1. α-magnesium bismuthide(11-20) surface, 9.4 Å thick layer: SCAN (remark: doubtful: it includes the strain energy of another functional's geometry) surface energy σ 0.5 J/m^2